DFT results

formula & space group & system & functional & remark & result \\
\hline
trigonal ordered Mg$_{0.25}$Zn$_{0.75}$S$_{0.5}$Se$_{0.5}$ & P3m1 & - & PBE+D3(BJ) & - & hole effective mass (harmonic mean over directions) 0.347 m_0 \\
Na5AgF6 & P2/m & +1.6% uniaxial strain along [100] & PBE+D3 & doubtful & hole effective mass (harmonic mean over directions) 9.335 m_0 \\
monoclinic ordered WSe$_{0.25}$S$_{1.75}$ & Cm & - & DFT (PBE) & - & hole effective mass (harmonic mean over directions) 0.646 m_0 \\
orthorhombic SiO$_2$ & Pna2$_1$ & +0.75% shear strain between [100] and [010] & optB88-vdW & doubtful & hole effective mass (harmonic mean over directions) 2.314 m_0 \\
hexagonal HfC & P6$_3$mc & - & DFT (PBEsol) & doubtful & hole effective mass (harmonic mean over directions) 0.922 m_0 \\
orthorhombic Ba$_2$YInSe$_5$ & Cmc2$_1$ & -1% biaxial strain in the (001) plane & DFT (PBEsol) & - & hole effective mass (harmonic mean over directions) 0.428 m_0; total energy per atom referenced to zero strain 1.190 meV atom⁻¹; mean in-plane normal stress in the tension-positive convention -0.637 GPa \\
Cs2SnPbCl3Br3 & Pm & at 4.5 GPa & LAK & - & hole effective mass (harmonic mean over directions) 0.253 m_0 \\
Ba3SnTi2O9 & P4/mmm & - & optB88-vdW & - & hole effective mass (harmonic mean over directions) 1.206 m_0 \\
rhombohedral MgZn$_6$O$_7$ & R3m & +3% biaxial strain in the (0001) plane & DFT (PBEsol) & - & hole effective mass (harmonic mean over directions) 0.485 m_0; total energy per atom referenced to zero strain 15.76 meV atom⁻¹; mean in-plane normal stress in the tension-positive convention 7.141 GPa \\
HfGeSi4N8 & R3m & -1% biaxial strain in the (10-10) plane & GFN1-xTB (tight binding) & - & hole effective mass (harmonic mean over directions) 1.079 m_0; total energy per atom referenced to zero strain 2.796 meV atom⁻¹; mean in-plane normal stress in the tension-positive convention -4.718 GPa \\
orthorhombic ordered Ba$_{0.5}$Sr$_{0.5}$Zr$_{0.5}$Ti$_{0.5}$O$_3$ & Pmm2 & - & DFT (PBEsol) & - & hole effective mass (harmonic mean over directions) 1.300 m_0 \\
CsLiO & P63/mmc & - & DFT-LDA & - & hole effective mass (harmonic mean over directions) 0.761 m_0 \\
monoclinic GeSi$_{11}$ & C2 & - & DFT-LDA & - & hole effective mass (harmonic mean over directions) 0.213 m_0 \\
tetragonal ordered Hf$_{0.75}$Zr$_{0.25}$O$_2$ & I$\bar{4}$2m & +1% biaxial strain in the (001) plane & DFT (PBE) & doubtful & hole effective mass (harmonic mean over directions) 1.514 m_0 \\
tetragonal ordered Mg$_{0.5}$Zn$_{0.5}$O & P$\bar{4}$m2 & - & PBE+D3(BJ) & - & hole effective mass (harmonic mean over directions) 0.822 m_0 \\
alpha-GeSe & Pnma & - & r2SCAN meta-GGA & - & hole effective mass (harmonic mean over directions) 0.365 m_0 \\